DFT results

We ran DFT (LDA) on SnGeSi2O8 (space group Cmm2) and found that its calculated energy band gap is 2.2 eV. We ran DFT (LDA) on Sr3ZnN2O (space group P4/mmm) (using the Ba3ZnN2O cell parameters) and found that its calculated energy band gap is 0.4 eV.